Simulation summary

According to LAK on r2SCAN geometries, an O atom (bonded to 3 Ga at 1.83 to 1.89 Å) (the 2nd highest in coupling of 3 such) in Ga2O3 (amorphous) (defect-free, quenched sample 6) (remark: such values missed their lab check; a learned potential made the glass) has a ¹⁷O quadrupole coupling constant (C_Q) of 5.85 MHz.

According to r2SCAN meta-GGA, an O atom (bonded to 3 Ga; 2.57 Å from the defect) at interstitial H (charge -1; as H on metal; nearest metals Ga at 1.6 Å, Ga at 2.0 Å, Ga at 2.5 Å, Ga at 3.1 Å and Zn at 3.4 Å) in a-Ga-Zn-O (cation ratio Ga:Zn = 2:1) (remark: such values missed their lab check; a learned potential made the glass; usually not the lowest form at this charge) has a ¹⁷O quadrupole coupling constant (C_Q) of 5.83 MHz and a quadrupolar asymmetry parameter ηQ of 0.13.

At the HSE06 on r2SCAN geometries level, an O atom (neighbours Zn at 1.93 Å (which has 3 O), Zn at 1.97 Å (4 O), Zn at 2.01 Å (4 O), Zn at 2.02 Å (4 O); 2.79 Å from the defect) at an O vacancy (charge 0; the missing O was bonded to 5 Zn; nearest metals Zn at 1.9 Å, Zn at 2.0 Å, Zn at 2.1 Å, Zn at 2.4 Å and Zn at 2.6 Å) in a-Ga-Zn-O (cation ratio Ga:Zn = 1:5) (remark: such values missed their lab check; a learned potential made the glass) shows a ¹⁷O quadrupole coupling constant (C_Q) of -3.42 MHz and a quadrupolar asymmetry parameter ηQ of 0.72.

At the HSE06 on r2SCAN geometries level, an O atom (bonded to 4 In; 3.97 Å from the defect) at an O vacancy holding one H (charge +1; as H on metal; the missing O was bonded to 2 In and 1 Ga; nearest metals Ga at 1.9 Å, In at 2.1 Å, In at 2.7 Å, In at 3.3 Å and In at 3.5 Å) in a-In-Ga-O (cation ratio In:Ga = 2:1) (remark: such values missed their lab check; a learned potential made the glass) shows a ¹⁷O quadrupole coupling constant (C_Q) of 3.32 MHz.